TlPdPS4 in I4/mcm, no. 140 | r²SCAN+rVV10 | lowest optical vibration: -15 cm⁻¹ | highest vibration at Γ, with the longitudinal shift: 586 cm⁻¹
CeNd2TiO7 (cerium neodymium titanium oxide) in Cmc2_1, no. 36 | DFT-r2SCAN | formation energy: -3.60 eV per atom